First-principles data

Compound	Space group	System	Method	Remark	Result	experiment
cubic aluminum arsenide AlAs	#216	anti-phase boundary on the (110) plane, with in-plane displacement from the ideal configuration, normal strain ε$_⊥$ = −3%, including work against constant σ$_⊥$, fault repeat distance 30 Å	r²SCAN	not checked against measurements	calculated band gap narrowing 0.526 eV; valence band edge relative to the perfect crystal's 0.446 eV; conduction band edge relative to the perfect crystal's -0.080 eV	-
rhombohedral vanadium fluoride VF$_3$	#167	-	optB88-vdW//rev-vdW-DF2	not checked against measurements; open d shells are described poorly without a U	energy of formation -3.07 eV/atom	formation enthalpy -319 kcal/mol (298 K)
Al(CH$_3$)$_2$Cl(ads) → Al(CH$_3$)$_2$(ads) + Cl(ads) on Al-terminated Al$_3$Ti(110)	-	-	r2SCAN+rVV10//rev-vdW-DF2	the same calculation in rev-vdW-DF2 missed its lab check; only an estimate, as no saddle converged; the top lies below the separated reactants or products	energy of the transition state relative to the gas-phase reactant -1.20 eV	-
a shorted capacitor of tetragonal (P4mm) PbTiO3 (001) between Ru-ended RuAl(001) electrodes	-	17 cation planes thick, ending in TiO2, CsCl-type RuAl strained to fit the film, abrupt single-domain model, planes counted from the interface that the polarization points away from	r2SCAN+rVV10	not checked against measurements; the electrode is strained by up to 8.0%	density of states at the Fermi level in cation plane 1 0.15 per eV per cation; density of states at the Fermi level in cation plane 2 0.0066 per eV per cation; density of states at the Fermi level in cation plane 3 0.0032 per eV per cation; density of states at the Fermi level in cation plane 4 0.00017 per eV per cation; density of states at the Fermi level in cation plane 5 8.3e-05 per eV per cation; density of states at the Fermi level in cation plane 6 5.2e-06 per eV per cation	-
surface reaction Ta(CH$_3$)$_3$Cl$_2$* + AlI$_2$* ⟶ Ta(CH$_3$)$_3$Cl* + AlClI$_2$* on the Al-terminated Al$_3$Ta(110) slab	-	-	harmonic transition-state theory on optB88-vdW//rev-vdW-DF2	the same calculation in rev-vdW-DF2 missed its lab check on barriers; an adsorbed state has a lower form, perhaps behind a barrier; only an estimate, as no saddle converged	log10 of the forward rate constant in s⁻¹ (200 °C, per site at unit coverages) 10.5; log10 of the forward rate constant in s⁻¹ (300 °C, per site at unit coverages) 11.0; log10 of the forward rate constant in s⁻¹ (400 °C, per site at unit coverages) 11.3	-
N-vacancy defect near the interface between Si$_4$O$_5$N$_2$ and Si(001)	-	site in the amorphous Si$_4$O$_5$N$_2$ film, 0.1 Å off interface 2, CN = 3 (Si)	HSE	one site in one model; a metastable level; the defect moves or rebonds away from this site; includes a wider rearrangement of the stack; this method missed its lab check; includes rebonding	vertical level above valence band of Si (charge -1 to 0) 0.06 eV; relaxation energy after the vertical transition (charge -1 to 0) 0.66 eV; mass-weighted displacement ΔQ between the charge states (0/-1) 6.9 amu^½ Å	-
the gas-phase dissociative ionization e⁻ + Ta(SiH3)Cl4 → TaCl4 + SiH3⁺ + 2 e⁻	-	-	r2SCAN-D4//ωB97X-D3(BJ)	not checked against measurements	thermochemical threshold energy at 0 K 10.17 eV	-
wurtzite Al0.75Sc0.25N with P on 4.17% of the anion sites	-	stress-free, one quasi-random Al36Sc12P2N46 cell, single domain	DFT-LDA	not checked against measurements	piezoelectric constant e33 2.24 C/m²; piezoelectric constant e31 -0.70 C/m²; piezoelectric constant e15 -0.27 C/m²; piezoelectric constant e31,f of a clamped film -1.83 C/m²	-
hexagonal intermetallic La$_7$Rh$_3$	#186	at the r2SCAN equilibrium geometry	GGA-PBEsol	-	product ρλ of resistivity and mean free path (constant mean free path, along a) 34.6 ×10⁻¹⁶ Ω m²; product ρλ of resistivity and mean free path (constant mean free path, along c) 21.5 ×10⁻¹⁶ Ω m²; product ρλ of resistivity and mean free path (constant mean free path, from the conductivity's mean over directions) 28.8 ×10⁻¹⁶ Ω m²	-
interstitial fluorine beneath the stepped Mo(321) surface	-	F areal density 1.8 nm⁻², energetically preferred site between 2.15 and 4.3 Å deep	rev-vdW-DF2	-	largest displacement of a host atom 0.46 Å; strain energy of the host lattice 2.08 eV	-
diamond cubic Si	#227	carbon interstitial	HSE	a lower state may be missing; this method missed its lab check on levels	emission width at 300 K (electron capture at charge +1) 0.24 eV	-
α-quartz SiO$_2$	#154	iridium dopant on a silicon site, charge +2, spin 1/2, about C2 symmetry, nucleus: O with 2 Si at 1.58 to 1.63 Å, 3.89 Å from the atom with the most spin, mean of 2 alike	PBEsol on HSE06 geometries	-	isotropic ¹⁷O hyperfine coupling a -0.12 MHz; axial ¹⁷O hyperfine coupling b (A∥ = a + 2b) -1.10 MHz; quadrupole coupling eQVzz/h of ¹⁷O -5.22 MHz; net spin on the atom (in its Voronoi cell) 0.006 electrons	-